Simulation summary

| crystal | space group | system | theory | remark | result |
|---|---|---|---|---|---|
| TiAlN2 | I41/amd | Fe on Ti's site, an ordered alloy | RPBE on r2SCAN geometries | not checked against measurements | solution energy (against bulk Fe and bulk Ti) 3.24 eV |
| Mn substituting for Si at the coincidence interface of tetragonal MoSi2(110) with Ti-terminated TiN(111) | - | one solute atom per 0.71 nm², matched at 4:9 surface cells, rotated by 0.1°, TiN strained by 0.9% and 0.6% | DFT-r2SCAN | this method missed its lab check; an idealized interface, with no sites tried inside the TiN; the conductor would break within itself first | Rice-Wang change in the work of separation per solute atom (negative if embrittling) (solute on the MoSi2 fracture surface) -0.96 eV; change in the work of separation per area (solute on the MoSi2 fracture surface) -0.22 J/m² |
| amorphous GeO2 with one added La atom | - | mean over cells' lowest sites | DD-PBE0 on r2SCAN geometries | not checked against measurements; a learned potential made the glass; charge or spin leaves the guest in some cells | transition level above valence band (+1/0) 6.34 eV |
| gaseous MgCl(NH2) | - | name: amidochloromagnesium | binary-encounter-Bethe (BEB) theory on Hartree-Fock orbitals with an ωB97M-V threshold | this method missed its lab check | peak total electron-impact ionization cross section 8.63 Å² |
| near-interface Ge vacancy in Al2O3/Ge(001) | - | 3.3 Å into the Ge from interface 1, the upper (001) face of Ge against Al2O3, at a site bonded to 4 Ge, Fermi level at the VBM of Ge, against Ge | DFT-r2SCAN | one site in one model; the defect moves or rebonds away from this site; its rebonding leaves an atom further out short of a bond; a charge may be bound only by the small cell; not checked against measurements | formation energy (charge -1) 1.90 eV |
| wurtzite GaN | P63mc | scandium dopant on a gallium site complexed with a lithium dopant on a gallium site, net spin 2 μB at charge 0 and 1 μB at charge -1 | DD-r2SCAN | the spin is unsure; from an extrapolated curve; such values missed their lab check | relaxation energy (charge 0, from the geometry of charge -1) 0.59 eV; Huang Rhys factor (charge 0, from the geometry of charge -1) 14 |
| amorphous ternary oxide containing indium and gallium in a mole ratio of 1 to 5 | - | O atom (bonded to 1 In and 2 Ga at 1.84 to 2.16 Å), defect-free, quenched sample 5 | DFT-r2SCAN | such values missed their lab check; a learned potential made the glass | quadrupole coupling C_Q of ¹⁷O 6.31 MHz; field-gradient asymmetry η 0.43 |
| bare tetragonal SrTiO3(001), SrO-ended | - | ordered monolayer of the carboxylic acid C7H6O2 (R-COOH → RCOO* + H*, R = phenyl, H* on a surface anion), 3.3 molecules per nm², 1 per cell | r2SCAN+rVV10 on rev-vdW-DF2 geometries | not checked against measurements | reaction energy per molecule (from the uncoated surface and the gas, negative if favourable) -2.73 eV |